Computed values

r²SCAN run on TlMg(SO4)2 (space group R-3) finished: energy above hull (E_hull) = 78 meV per atom, cohesive energy of the solid = 4.34 eV/atom, density = 4.80 g cm⁻³, energy of formation including the spin-orbit interaction = -1.626 eV/atom